Computed values

Within r²SCAN, an O atom (of a hydroxyl; neighbours Zn at 1.96 Å (which has 4 O), Ga at 2.01 Å (4 O); H at 0.980 Å; 0.98 Å from the defect) at interstitial H (charge -1; as a hydroxyl; nearest metals Ga at 2.6 Å, Zn at 2.6 Å, Zn at 2.7 Å, In at 3.0 Å and Ga at 3.2 Å) in InGaZnO4 in the amorphous phase (remark: not checked against measurements; a learned potential made the glass; it may ionize in a larger cell; metals trap two of the electrons, and in HSE06 such forms are almost never as stable as charge +1; includes a lasting rearrangement of the glass; without the cell's charged background, about 0.2 eV higher per unit of positive charge; with the core hole its sign may differ) is found to have an initial-state O 1s binding-energy shift (relative to its element's mean in the defect-free film) of -0.13 eV and an initial-state O 1s binding-energy shift (relative to the same atom without the defect) of -0.15 eV.